First-principles data

AlIn5As6 in Pm, Sn_In (site 5 of 5), sublattice concentration 1/10
functional: r2SCAN
remark: doubtful
substitution energy E_sub: 1.17 eV

Fr2AgBiI6 in Fm-3m, Ge substituting for Bi, 1 in 4
functional: MS-B86bl
remark: doubtful: it includes the strain energy of another functional's geometry
substitution energy E_sub: 1.07 eV

rhombohedral double perovskite TaBiBa2O6, Sr_Ta, sublattice concentration 1/4
functional: PBEsol
remark: doubtful
substitution energy E_sub: 6.31 eV

Hf4ScN5 in C2/m, O_N (site 1 of 3), sublattice concentration 1/15
functional: PBEsol
substitution energy E_sub: -0.88 eV

AlCu3Pt4 in C2/m, Au_Pt, sublattice concentration 1/16
functional: HSE06
substitution energy E_sub: 0.49 eV

Al6BAs7 in R3m, Ga substituting for B, 1 in 4
functional: HSE06
remark: doubtful: it includes the strain energy of another functional's geometry
substitution energy E_sub: -2.49 eV

Hf5Si3 in P63/mcm, Co_Si, sublattice concentration 1/12
functional: r2SCAN
substitution energy E_sub: 2.16 eV

YScInAl in P4mm, Hg substituting for In, 1 in 8
functional: HSE06
substitution energy E_sub: -0.13 eV

AlB2-type TiB2 in P6/mmm, Ca substituting for Ti, 1 in 8
functional: PBEsol
substitution energy E_sub: 4.20 eV

ordered Cd0.6Hg0.4Se0.4Te0.6 in Cm, Sb_Te (next to 4 Cd), sublattice concentration 1/9
functional: PBEsol
substitution energy E_sub: 1.45 eV

Ag2CdSnTe4 in I-42m, Se substituting for Te, 1 in 16
functional: HSE06
remark: doubtful: it includes the strain energy of another functional's geometry
substitution energy E_sub: -0.16 eV

pyrite-type SnO2 in Pa-3, Pb substituting for Sn, 1 in 8
functional: HSE06
substitution energy E_sub: 2.76 eV

Ga4Zn3Ca2Si in C222, Hg_Ga (site 2 of 3), sublattice concentration 1/12
functional: PBEsol
remark: doubtful
substitution energy E_sub: 0.27 eV

TlLuS2 in R-3m, Cd_Tl, sublattice concentration 1/7
functional: PET-OMat-S (machine-learned potential)
substitution energy E_sub: 1.15 eV

GaPtTi in P63/mmc, Hf_Ti, sublattice concentration 1/12
functional: PET-MAD-S 1.6 (machine-learned potential)
substitution energy E_sub: -0.05 eV

delafossite copper indium oxide, Be_In, sublattice concentration 1/7
functional: SevenNet-l3i5 (machine-learned potential)
substitution energy E_sub: -0.58 eV

MnMgP in P4/nmm, Pb_Mg, sublattice concentration 1/8
functional: HSE06
substitution energy E_sub: 2.09 eV

PtSe2, Ga substituting for Pt in a sheet, 1 in 12
functional: vdW-DF3-opt1
remark: doubtful: it includes the strain energy of another functional's geometry
substitution energy E_sub: 0.40 eV

AlPtO4 in I41md, S_O (next to 2 Al and 1 Pt), sublattice concentration 1/16
functional: SevenNet-0 (machine-learned potential)
substitution energy E_sub: 2.49 eV

AgBiSnS4 in Imma, Sb substituting for Sn, 1 in 4
functional: SCAN+rVV10
remark: doubtful: it includes the strain energy of another functional's geometry
substitution energy E_sub: 0.97 eV

K7NbAs4 in Pmn21, rubidium replacing potassium (3-fold site), substitution level 1/14
functional: HSE06
substitution energy E_sub: 0.08 eV

Bi5SbS4Te5 in P3m1, Br_S (site 1 of 4), sublattice concentration 1/12
functional: LDA
remark: doubtful: it includes the strain energy of another functional's geometry
substitution energy E_sub: -0.19 eV

GeSi6C in Amm2, Sb_Ge, sublattice concentration 1/4
functional: r2SCAN+SOC
substitution energy E_sub: 0.91 eV

VCr4Te8 in P-3m1, Se_Te (3-fold site), sublattice concentration 1/16
functional: PET-OMat-S (machine-learned potential)
substitution energy E_sub: -0.43 eV